Calculated properties

We ran TM on FeCo<sub>2</sub>Ge [P4/mmm, No. 123] (+1.6% equibiaxial strain in (001)) and found that its DOS near E<sub>F</sub> (about ±0.2 eV) is 0.434 states/eV per atom, its average Fermi velocity is 3.929 10⁵ m/s, its DOS spin polarization near E<sub>F</sub> is -12.89 % and its largest atomic spin magnetic moment is 2.832 μB.

We ran HSE06 hybrid DFT on Ir2Si [I4/mmm] (on the lattice of Pt2Si) and found that its DOS near E<sub>F</sub> (about ±0.2 eV) is 0.573 states/eV per atom and its average Fermi velocity is 8.604 10⁵ m/s.

We ran DFT (PBEsol) on NiAuAgIn2 [P3m1] and found that its DOS near E<sub>F</sub> (about ±0.2 eV) is 0.476 states/eV per atom.

When Ti<sub>2</sub>NbMo<sub>3</sub> [R-3m, No. 166] is calculated with LDA (VWN)+SOC, the DOS near E<sub>F</sub> (about ±0.2 eV) is 0.683 states/eV per atom.

We ran DFT (PBEsol) on VFeCoAg [Pmmm, No. 47] (remark: doubtful) and found that its DOS near E<sub>F</sub> (about ±0.2 eV) is 0.860 states/eV per atom, its average Fermi velocity is 1.966 10⁵ m/s, its DOS spin polarization near E<sub>F</sub> is -86.15 %, its largest atomic spin magnetic moment is 1.750 μB, its magnetocrystalline anisotropy energy (MAE, easy axis positive) is -0.008 meV atom⁻¹ and its MCA energy density (+ easy axis, − easy plane) is -0.100 MJ/m³.

We ran WC on La<sub>3</sub>B<sub>2</sub>C<sub>2</sub>N<sub>2</sub> [C2/m, No. 12] (+1% equibiaxial strain in (100)) and found that its DOS near E<sub>F</sub> (about ±0.2 eV) is 0.230 states/eV per atom.

We ran DFT-LDA on MgZr<sub>3</sub>Ir<sub>2</sub>NiGa<sub>2</sub> [Amm2, No. 38] and found that its DOS near E<sub>F</sub> (about ±0.2 eV) is 0.577 states/eV per atom.

When BaAuCdGe2 [I-4m2] is calculated with TM, the DOS near E<sub>F</sub> (about ±0.2 eV) is 0.272 states/eV per atom.

We ran WC on TiRh<sub>4</sub>Al<sub>5</sub> [P4/mmm, No. 123] (-1.5% equibiaxial strain in (001)) and found that its DOS near E<sub>F</sub> (about ±0.2 eV) is 0.326 states/eV per atom.

When YPtMn [Pmma, No. 51] (at the lattice parameters of YNiMn) is calculated with OFR2, the DOS near E<sub>F</sub> (about ±0.2 eV) is 0.702 states/eV per atom.

When LaCoIr [Imma, No. 74] is calculated with DFT-LDA, the DOS near E<sub>F</sub> (about ±0.2 eV) is 1.039 states/eV per atom.

When Ba<sub>2</sub>PtPdSn<sub>4</sub> [Amm2, No. 38] is calculated with MS-B86bl, the DOS near E<sub>F</sub> (about ±0.2 eV) is 0.366 states/eV per atom.

When VWIn [P3m1] (on the lattice of VWAl) is calculated with rev-vdW-DF2, the DOS near E<sub>F</sub> (about ±0.2 eV) is 0.276 states/eV per atom and the average Fermi velocity is 4.983 10⁵ m/s.

We ran r2SCAN meta-GGA on TaW<sub>7</sub> [C2/m, No. 12] and found that its DOS near E<sub>F</sub> (about ±0.2 eV) is 0.349 states/eV per atom, its Hill-averaged shear modulus G<sub>H</sub> is 147.3 GPa, its Hill Young's modulus E<sub>H</sub> is 380.6 GPa, its relative total energy (Immm phase taken as zero) is -0.58 meV atom⁻¹, its Poisson's ratio (Voigt–Reuss–Hill average) is 0.292 and its longitudinal sound speed in the polycrystalline material is 5.147 km/s.

When ordered TiSSe<sub>0.5</sub>Te<sub>0.5</sub> [Cm, No. 8] is calculated with DFT-LDA, the DOS near E<sub>F</sub> (about ±0.2 eV) is 0.339 states/eV per atom.

We ran SCAN+rVV10 on YSc<sub>2</sub>S<sub>3</sub> [P-3m1, No. 164] and found that its DOS near E<sub>F</sub> (about ±0.2 eV) is 0.484 states/eV per atom.

When RuFe3Ga4 [P4/mmm] is calculated with DFT (PBEsol), the DOS near E<sub>F</sub> (about ±0.2 eV) is 1.017 states/eV per atom, the DOS spin polarization near E<sub>F</sub> is -60.65 %, the Hill-averaged shear modulus G<sub>H</sub> is 92.61 GPa, the Hill Young's modulus E<sub>H</sub> is 240.6 GPa, the elastic modulus C<sub>11</sub> is 270.8 GPa and the elastic modulus C<sub>12</sub> is 150.0 GPa.

We ran MS-PBEl on SrLaPt2P2 [P-3m1] (+2% biaxial strain in the (0001) plane) and found that its DOS near E<sub>F</sub> (about ±0.2 eV) is 0.216 states/eV per atom, its strain-induced change in total energy is 13.69 meV atom⁻¹ and its mean biaxial stress (tension positive) is 4.989 GPa.

When Y<sub>2</sub>C electride [R-3m, No. 166] is calculated with BEEF-vdW, the DOS near E<sub>F</sub> (about ±0.2 eV) is 0.901 states/eV per atom and the average Fermi velocity is 2.108 10⁵ m/s.

When ordered Sn<sub>0.5</sub>Si<sub>3.5</sub>C [Cm, No. 8] (+0.8% equibiaxial strain in (001)) is calculated with GFN1-xTB (tight binding), the DOS near E<sub>F</sub> (about ±0.2 eV) is 0.043 states/eV per atom.

We ran DFT (PBEsol) on CrRu2Pt6 [C2/m] (on the lattice of CrRu2Rh6) and found that its DOS near E<sub>F</sub> (about ±0.2 eV) is 1.090 states/eV per atom.

When WGe<sub>2</sub> [I4/mmm, No. 139] (+1.2% equibiaxial strain in (001)) is calculated with r2SCAN meta-GGA, the DOS near E<sub>F</sub> (about ±0.2 eV) is 0.193 states/eV per atom, the average Fermi velocity is 4.526 10⁵ m/s, the strain-induced change in total energy is 5.607 meV atom⁻¹ and the mean biaxial stress (tension positive) is 4.934 GPa.

When RhCo<sub>3</sub>Ag<sub>3</sub>Pt [P-4m2, No. 115] is calculated with r2SCAN meta-GGA, the DOS near E<sub>F</sub> (about ±0.2 eV) is 1.001 states/eV per atom, the DOS spin polarization near E<sub>F</sub> is -76.20 % and the largest atomic spin magnetic moment is 2.247 μB.

We ran DFT (PBEsol) on Rh<sub>2</sub>CoPtAl<sub>4</sub> [R-3m, No. 166] (+1% equibiaxial strain in (0001)) and found that its DOS near E<sub>F</sub> (about ±0.2 eV) is 0.496 states/eV per atom, its DOS spin polarization near E<sub>F</sub> is 19.79 %, its largest atomic spin magnetic moment is 0.636 μB, its strain-induced change in total energy is 3.030 meV atom⁻¹ and its mean biaxial stress (tension positive) is 3.843 GPa.

We ran DFT-LDA on SrYMg<sub>4</sub>Pt<sub>2</sub> [Amm2, No. 38] and found that its DOS near E<sub>F</sub> (about ±0.2 eV) is 0.586 states/eV per atom.

We ran DFT (PBEsol) on Co<sub>2</sub>ZrSi<sub>2</sub> [I4/mmm, No. 139] (ε<sub>biax</sub> = +3% in the (100) plane, all other strains zero) and found that its DOS near E<sub>F</sub> (about ±0.2 eV) is 0.563 states/eV per atom, its strain-induced change in total energy is 31.73 meV atom⁻¹ and its mean biaxial stress (tension positive) is 12.10 GPa.

We ran r2SCAN meta-GGA on V<sub>2</sub>IrNi<sub>2</sub>Si<sub>4</sub> [P3m1, No. 156] (+2% [0001] uniaxial strain) and found that its DOS near E<sub>F</sub> (about ±0.2 eV) is 0.368 states/eV per atom, its DOS spin polarization near E<sub>F</sub> is 43.37 % and its largest atomic spin magnetic moment is 1.169 μB.

We ran DFT (PBEsol) on Ti<sub>4</sub>C<sub>5</sub> [I4/m, No. 87] and found that its DOS near E<sub>F</sub> (about ±0.2 eV) is 0.373 states/eV per atom.

We ran DFT (PBEsol) on Sb4SeTe5 [Imm2] (at 3 GPa) (remark: doubtful: it relaxed to a cell whose proportions differ from the given one's by over 8%) and found that its DOS near E<sub>F</sub> (about ±0.2 eV) is 0.583 states/eV per atom.

When unstrained CoPt (CuAuI type, P4/mmm) is measured, the ordered moment is 1.6 μB (for Co, ordered). We ran MS0 on CoPt [P-3m1] (+1% biaxial strain in the (0001) plane, other dimensions held) and found that its DOS near E<sub>F</sub> (about ±0.2 eV) is 0.605 states/eV per atom, its average Fermi velocity is 5.506 10⁵ m/s, its DOS spin polarization near E<sub>F</sub> is -38.90 % and its largest atomic spin magnetic moment is 2.100 μB.

We ran DFT-LDA on HgSnSeTe [P4/mmm, No. 123] and found that its DOS near E<sub>F</sub> (about ±0.2 eV) is 0.385 states/eV per atom and its average Fermi velocity is 6.502 10⁵ m/s.

When Ni<sub>7</sub>Sb [Fm-3m, No. 225] is calculated with DFT (PBEsol), the DOS near E<sub>F</sub> (about ±0.2 eV) is 1.390 states/eV per atom, the DOS spin polarization near E<sub>F</sub> is -51.69 % and the largest atomic spin magnetic moment is 0.481 μB.